At the DFT (PBEsol) level, the band of the bend of OH bonded to two Hf (the highest in wavenumber of 4 such; one mode per cell) at the reacting site after the step O-H* + MoO2Cl2 → O-MoO2Cl* + HCl on hydroxyl-covered monoclinic HfO2(001) with 7.6 bridged OH groups per nm² (computational cell 1.1 nm² in area) (remark: such values missed their lab check in r2SCAN+rVV10; the product may have lower forms) shows a harmonic wavenumber of 1242 cm-1.
According to LAK on r²SCAN geometries, an O atom (bonded to 1 In, 1 Ga and 2 Zn; 3.31 Å from the defect) at interstitial H (charge -1; as a hydroxyl; nearest metals Ga at 2.3 Å, Zn at 2.4 Å, In at 2.7 Å, Zn at 2.8 Å and In at 2.9 Å) in amorphous 5:1:3 indium-gallium-zinc oxide (remark: such values missed their lab check; a learned potential made the glass; it may ionize in a larger cell; metals trap two of the electrons, and in HSE06 such forms are almost never as stable as charge +1; includes a lasting rearrangement of the glass) has a quadrupole coupling C_Q of ¹⁷O of 1.28 MHz.
At the r²SCAN+rVV10 level, the ligand transfer F* + CH3OH → OCH3* + HF, which hands OCH3 to a top Si atom (originally bonded to 3 O and 1 F) on F-covered α-cristobalite SiO2(101), 4.9 F per nm² (periodic surface cell, 1.63 nm² in area) shows a length of the new O-Si bond in the product of 1.60 Å.
At the hybrid DFT (HSE06) level, the H_i defect in zircon-type ZrSiO4 (charge 0, spin 1/2, about C1 symmetry, nucleus: O with 1 Si at 1.61 Å and 2 Zr at 2.16 to 2.19 Å, 2.16 Å from the atom with the most spin) (remark: this charge is never the stable one) shows a principal ¹⁷O hyperfine value (smallest in size) of 1.06 MHz, a principal ¹⁷O hyperfine value (middle in size) of 7.67 MHz, a principal ¹⁷O hyperfine value (largest in size) of 8.12 MHz and a core-polarization part of the isotropic ¹⁷O hyperfine coupling of 0.92 MHz.
At the PBEsol on HSE06 geometries level, an O vacancy (charge +2; 3.0 Å into the amorphous SiO2 from the interface; nearest its centre are O at 2.4 Å, O at 2.6 Å and Si at 2.6 Å) in a stack of orthorhombic Hf0.5Zr0.5O2(100) slab supported on non-crystalline SiO2 (remark: atoms' shifts narrowly missed their lab check; one small model of the interface; the alloy is an ordered stand-in) shows an initial-state O 1s binding-energy shift caused by the defect (one atom 3.4 Å from the defect's centre, the higher in value of 2 sorts there) of 0.72 eV, an initial-state Si 2p binding-energy shift caused by the defect (one atom 3.4 Å from the defect's centre) of 0.49 eV, an initial-state O 1s binding-energy shift caused by the defect (one atom 3.6 Å from the defect's centre) of 0.42 eV and an initial-state Si 2p binding-energy shift caused by the defect (one atom 3.8 Å from the defect's centre) of 0.53 eV.
According to r²SCAN (VASP), Li interstitial at the (111) intrinsic stacking fault in cubic InP (No. 216) (in the q = +1 charge state) (remark: not checked against measurements; uncertain by about 0.005 eV from the potential step across the fault) has a segregation energy (on the lowest site in the fault, negative if bound, from the side of the polar fault on which the guest's energy is lower) of 0.193 eV and a segregation energy (on the lowest site near the fault, negative if bound, from the side of the polar fault on which the guest's energy is lower) of -0.001 eV.
According to RPBE//rev-vdW-DF2, the reaction Al(CH3)3F* → Al(CH3)2F* + CH3* on Pt(111) (remark: a bond is so stretched that an adsorbate may be little more than its pieces) has an activation barrier from the adsorbed reactant of 0.19 eV.
At the HISS level, the Hg_Al defect in alpha-Al2O3 (spin state with total moment 0 μB for defect charge -1 and 1 μB for defect charge -2) shows a mass-weighted displacement ΔQ between the charge states (-1/-2) of 2.17 amu^½ Å and a largest displacement of an atom between the charge states (-1/-2) of 0.13 Å.
At the r²SCAN+rVV10 level, Sc-doped zinc-blende Zn0.67Mg0.33O (4.17% of cation sites) with 2.08% compensating cation vacancies (zero external stress, random alloy modelled by one Zn29Mg16Sc2O48 SQS) shows a volume per cation site of 23.65 Å³.
According to RPBE on rescaled rev-vdW-DF2 geometries, an adsorbed H atom on the W(100) surface (hydrogen coverage of 1.2 nm⁻², most stable position) (remark: the same calculation in rev-vdW-DF2 missed its lab check on pure metals) has an adsorption energy (H taken from gaseous ½ H2, negative if exothermic) of -0.80 eV.
According to rev-vdW-DF2, the breakup of surface-bound HCOOH into adsorbed HCO and OH fragments on the (0001) face of ruthenium already carrying 5.9 CH3 per square nanometer (slab area 1.02 × 10⁻¹⁴ cm² per cell) has a C-O distance in the transition state (breaking bond) of 1.98 Å, a magnitude of the transition state's imaginary frequency (rigid slab) of 253 cm-1, a net Bader charge on the adsorbate in the transition state of -0.81 e and a zero-point correction to the forward barrier of -0.04 eV.
At the HSE06 on r²SCAN geometries level, a Zn atom (bonded to 4 O; 3.34 Å from the defect) at an O vacancy holding one H (charge +1; as H on metal; the missing O was bonded to 2 Ga and 1 Zn; nearest metals Zn at 1.9 Å, Ga at 2.0 Å, Ga at 3.1 Å, Zn at 3.3 Å and Zn at 3.5 Å) in Ga-Zn-O in the amorphous phase (Ga:Zn at. ratio 1:1) (remark: such values missed their lab check; a learned potential made the glass) shows a quadrupole coupling C_Q of ⁶⁷Zn of 26.0 MHz.
According to DFT (r2SCAN), the Au_Rh defect in orthorhombic RhSi (No. 62) has a Bader charge of Au of -0.84 e, a magnetic moment of Au of 0 μB, a relaxation volume of 5.0 Å³, a shortest Au-Si distance of 2.50 Å and a shortest Au-Rh distance of 2.80 Å.
According to harmonic transition-state theory on RPBE//rev-vdW-DF2, the reaction HCOOH* → HCOO* + H* on Mo(110) precovered with 7.1 CO per nm² (1.12 nm² cell) (remark: the layer rearranges into a higher form than its reference, and a lower one may exist) has a log10 of the forward rate constant in s⁻¹ (200 °C) of 10.2, a log10 of the forward rate constant in s⁻¹ (300 °C) of 10.7, a log10 of the forward rate constant in s⁻¹ (400 °C) of 11.1 and a log10 of the backward rate constant in s⁻¹ (300 °C, per site at unit coverages) of 1.8.
At the DFT (LDA) level, parallel bilayer of ZnCl2 in the CdI2 structure on HfS2, stacking AbC–AbC (stacking notation starts at the bottom, capitals mark anions, common in-plane lattice imposed on the layers) (remark: not checked against measurements) shows an interlayer spacing between the facing atomic planes of 2.892 Å, an electrostatic potential step (vacuum above minus below) of 115.5 mV, an interlayer shear mode of rigid layers of 18.4 cm-1 and an interlayer breathing mode of rigid layers of 35.6 cm-1.
According to rev-vdW-DF2//r²SCAN+rVV10, the etch step (*N)(*O)2Si(NH2) + HCl(g) → (*N)(*O)SiCl(NH2) + *OH (HCl breaking the Si-O back bond) on Si2N2O (amorphous, surface groups per nm²: 1.7 NH2, 3.4 OH, 3.4 NH) (Si site with initial bond lengths Si-O 1.63, 1.64 Å and Si-N 1.71, 1.72 Å, breaking the 1.63 Å bond, 1.18 nm² cell) (remark: r2SCAN+rVV10 missed its lab check on barriers; a higher saddle may lie on the way; its edge-sharing tetrahedra may be unusually reactive; one patch of a glass that a learned potential made; one site of one small amorphous model; the saddle covers only a later part of the step; the saddle covers only part of the step; the surface is metastable, as it has a lower form) has a reverse barrier of 0.25 eV.
According to HISS + transition-state theory with r²SCAN prefactors, an interstitial H2 molecule in amorphous In-Ga oxide (In:Ga = 1:1) (mean over sites beside voids) (remark: a learned potential made the glass; not checked against measurements) has a log10 of the lowest-barrier hop's rate per second (charge 0, from H2 to one H on metal and a hydroxyl, at 100 °C) of 3.8 and a log10 of the lowest-barrier hop's rate per second (charge 0, from H2 to one H on metal and a hydroxyl, at 250 °C) of 6.2.
According to LAK on r²SCAN geometries, an In atom (bonded to 5 O; 2.58 Å from the defect) at interstitial H (charge -1; as a hydroxyl; nearest metals In at 2.5 Å, In at 2.6 Å, In at 2.6 Å, In at 2.7 Å and In at 3.0 Å) in In2O3 in the amorphous phase (remark: such values missed their lab check, which had only other elements; a learned potential made the glass; it may ionize in a larger cell; metals trap two of the electrons, and in HSE06 such forms are almost never as stable as charge +1; includes a lasting rearrangement of the glass) has a quadrupole coupling C_Q of ¹¹⁵In of 191 MHz.
At the DD-PBE0 on HSE06 geometries level, the S_Si-Sb_Si complex in diamond cubic Si (charge 0, spin 1/2, about C3v symmetry, nucleus: Sb with 3 Si at 2.54 Å, part of the defect, 3.87 Å from the atom with the most spin) (remark: the cell is far too small for this state) shows a quadrupole coupling eQVzz/h of ¹²¹Sb of 219 MHz and a net spin on the atom (in its Voronoi cell) of 0.008 electrons.
At the DFT (r2SCAN) level, a Zn atom (bonded to 4 O; 3.48 Å from the defect) at an O vacancy (charge 0; the missing O was bonded to 1 In and 2 Zn; nearest metals Zn at 1.4 Å, Zn at 1.7 Å, In at 1.9 Å, Zn at 3.4 Å and Zn at 3.5 Å) in In-Zn-O in the amorphous phase (In:Zn at. ratio 1:1) (remark: such values missed their lab check; a learned potential made the glass) shows a quadrupole coupling C_Q of ⁶⁷Zn of 21.2 MHz and a field-gradient asymmetry η of 0.04.
According to DFT (LDA), a parallel bilayer of GaSe-type AlS on GaS sliding from AbbA BccB to AbbA CaaC stacking (sites lettered from the bottom, anions in capitals, strained to a common lattice) (remark: not checked against measurements) has a peak interlayer shear stress (out of AbbA CaaC stacking) of 289 MPa.
According to ωB97X-D3(BJ), the TiH2F2···H2 precursor complex on the gas-phase protolysis pathway to TiH3F + HF (S = 0) has a H-F distance (bond that the reaction forms) of 2.68 Å and a H-F Mayer bond order (bond that the reaction forms) of 0.00.
At the vdW-DF2 level, W(CO)6 on clean Ti(0001) (adsorbed as the whole molecule, 0.84 per square nanometre) shows a shortest bond from adsorbate W to surface Ti of 2.79 Å.
According to DFT (r2SCAN), a Zn atom (bonded to 4 O at 1.95 to 2.01 Å) in amorphous In-Zn oxide (In:Zn = 1:2) (defect-free, quenched sample 3) (remark: such values missed their lab check; a learned potential made the glass) has a quadrupole coupling C_Q of ⁶⁷Zn of 17.9 MHz and a field-gradient asymmetry η of 0.19.